Simulation summary

FeP$_4$Ru (P2/m, #10) (+1% biaxial strain parallel to (001)) was studied in rMS-RPBEl, where its strain energy equals 3.762 meV atom⁻¹ and its average in-plane stress (σ$_{xx}$ + σ$_{yy}$)/2 (tensile > 0) equals 4.541 GPa.